Calculated properties

## Zr$_2$AgIn (P4/mmm, no. 123)
GGA-PBEsol results
directionally averaged resistivity–mean free path product: 12.50 10⁻¹⁶ Ω m²
in-plane ρλ product: 10.06 10⁻¹⁶ Ω m²
(ρλ)_c: 24.28 10⁻¹⁶ Ω m²
Poisson's ratio (Voigt–Reuss–Hill average): 0.317
polycrystalline longitudinal sound velocity: 4.558 km/s
polycrystalline shear wave velocity: 2.360 km/s

## CdScSe$_2$ (R$\bar{3}$m, no. 166)
GGA-PBEsol results
directionally averaged resistivity–mean free path product: 17.94 10⁻¹⁶ Ω m²
in-plane ρλ product: 27.80 10⁻¹⁶ Ω m²
(ρλ)_c: 10.49 10⁻¹⁶ Ω m²
Poisson's ratio (Voigt–Reuss–Hill average): 0.277
polycrystalline longitudinal sound velocity: 4.020 km/s
polycrystalline shear wave velocity: 2.234 km/s

## CaHfAu$_2$ (P4/mmm, no. 123)
GGA-PBEsol results
directionally averaged resistivity–mean free path product: 12.36 10⁻¹⁶ Ω m²
in-plane ρλ product: 9.849 10⁻¹⁶ Ω m²
(ρλ)_c: 25.26 10⁻¹⁶ Ω m²
Poisson's ratio (Voigt–Reuss–Hill average): 0.340
polycrystalline longitudinal sound velocity: 3.306 km/s
polycrystalline shear wave velocity: 1.630 km/s

## Ba$_2$NiCu (R3m, no. 160)
GGA-PBEsol results
directionally averaged resistivity–mean free path product: 15.20 10⁻¹⁶ Ω m²
in-plane ρλ product: 13.82 10⁻¹⁶ Ω m²
(ρλ)_c: 18.98 10⁻¹⁶ Ω m²
Poisson's ratio (Voigt–Reuss–Hill average): 0.327
polycrystalline longitudinal sound velocity: 2.349 km/s
polycrystalline shear wave velocity: 1.190 km/s

## YPt2Li (I4/mmm)
GGA-PBEsol results
directionally averaged resistivity–mean free path product: 12.31 10⁻¹⁶ Ω m²
in-plane ρλ product: 11.71 10⁻¹⁶ Ω m²
(ρλ)_c: 13.71 10⁻¹⁶ Ω m²
Poisson's ratio (Voigt–Reuss–Hill average): 0.372
polycrystalline longitudinal sound velocity: 3.636 km/s
polycrystalline shear wave velocity: 1.643 km/s

## TiSn (P6/mmm, no. 191)
r²SCAN results
directionally averaged resistivity–mean free path product: 21.63 10⁻¹⁶ Ω m²
in-plane ρλ product: 19.43 10⁻¹⁶ Ω m²
(ρλ)_c: 27.94 10⁻¹⁶ Ω m²

## BaZnCuSi (R3m, no. 160)
GGA-PBEsol results
directionally averaged resistivity–mean free path product: 13.71 10⁻¹⁶ Ω m²
in-plane ρλ product: 11.16 10⁻¹⁶ Ω m²
(ρλ)_c: 25.15 10⁻¹⁶ Ω m²
Poisson's ratio (Voigt–Reuss–Hill average): 0.281
polycrystalline longitudinal sound velocity: 4.154 km/s
polycrystalline shear wave velocity: 2.292 km/s

## TiNbWAl (P4mm, no. 99)
GGA-PBEsol results
directionally averaged resistivity–mean free path product: 21.74 10⁻¹⁶ Ω m²
in-plane ρλ product: 19.54 10⁻¹⁶ Ω m²
(ρλ)_c: 28.04 10⁻¹⁶ Ω m²
Poisson's ratio (Voigt–Reuss–Hill average): 0.306
polycrystalline longitudinal sound velocity: 5.484 km/s
polycrystalline shear wave velocity: 2.898 km/s